First-principles data

We ran r²SCAN on Zr2N [P42/mnm] (-4.5% biaxial strain in the (001) plane) and found that its electronic DOS in a window of about ±0.2 eV centered on the Fermi energy is 0.517 states/eV per atom.